Calculated properties

Formula & Space group & Method & Theoretical band gap [eV] \\
\hline
Zr₄CSb₂P & P3̄m1, No. 164 & r²SCAN & 0.00 \\